First-principles data

formula, space group, case, theory, remark, γ_surf [J/m^2]
CaMgGa3 (100), "I-4m2, No. 119", film thickness 6.3 Å, MACE-MPA-0 (machine-learned potential), "doubtful: the cells may differ in a second way, such as a distortion that only some of them made, so their differences needn't come from the stated change", 0.77